Q: What does RPBE give for interstitial N at the (211) twin boundary in θ-CuAl2 (1.36 solute atoms/nm²) (remark: not checked against measurements; may include another fault beside the boundary)?
A: The segregation energy from the same sort of site in bulk CuAl2 (negative if bound) (most stable site) is -0.24 eV.